Computed values

crystal	symmetry	case	theory	remark	result
trigonal GaAl<sub>5</sub>N<sub>6</sub>	P3m1	uniaxially strained by -1% along [0001]	PET-OMat-S (machine-learned potential)	-	strain energy per atom 1.373 meV per atom; uniaxial stress σ (positive in tension) -4.006 GPa
monoclinic MoSSe	P2<sub>1</sub>/m	in the SnSSe lattice	rVV10	-	net spin moment 0.66 μ_B/atom
tetragonal TiNbMoGa	P4mm	-	DFT-PBEsol	without LO-TO splitting	highest optical phonon frequency at Γ 276 cm⁻¹
tetragonal ordered Cd<sub>0.6</sub>Hg<sub>0.4</sub>Se	I-4m2	uniaxially strained by -1% along [100]	HSE12	-	calculated min. direct gap 0.963 eV; strain energy per atom 0.439 meV per atom; uniaxial stress σ (positive in tension) -0.483 GPa
monoclinic InGaSTe	Pm	under biaxial strain of +2% in the (001) plane	DFT-PBEsol	-	lattice parameter a 4.897 angstrom; cell parameter along the b axis 4.134 angstrom; lattice parameter c 10.51 angstrom; mass density 5.375 g/cm³; mean nearest-neighbour distance 2.532 angstrom; min. S–1NN distance 2.328 angstrom
monoclinic Ba<sub>2</sub>SrPbS<sub>4</sub>	P2/m	-	DFT-r2SCAN	-	average S-site bond length (6 nearest neighbors) 3.110 angstrom
PdCd3	Fmmm	-	DFT-r2SCAN	-	electronic density of states near the Fermi level (within about 0.4 eV) 0.281 states/eV per atom; frequency of the highest optical mode at Γ in the computed cell 170.9 cm⁻¹
tetragonal Mg<sub>3</sub>Sc<sub>4</sub>Ru	P4/mmm	-	PBEsol+DMFT	-	largest long-lived d-shell local moment in the paramagnetic state 0.027 μ_B; largest instantaneous d-electron local moment 1.438 μ_B; quasi-particle mass in units of the bare band mass 1.004
rhombohedral Ca<sub>2</sub>AuO<sub>2</sub>Br	R-3m	under biaxial strain of -4.5% in the (0001) plane	DFT-r2SCAN	-	(0001) out-of-plane strain 3.120 %
tetragonal MgCdCu	P4/nmm	-	DFT-HSE06	-	electronic density of states near the Fermi level (within about 0.2 eV) 0.200 states/eV per atom
Be2SnGeP4	I-4	on the lattice of Be2SnSiP4	EV93	-	calculated bandgap energy 1.22 eV
orthorhombic Cs<sub>3</sub>TaS<sub>2</sub>Se<sub>2</sub>	Fmm2	-	DFT-HSE06	-	V/N 40.1 Å3/atom